Computed values

* YInAl2N4 (C2/m): HSE theoretical smallest direct gap 3.062 eV
* Cs2InBiI6 (Fm-3m), +3% biaxial strain in the (111) plane, other dimensions held: GW (G0W0@r2SCAN) theoretical smallest direct gap 1.688 eV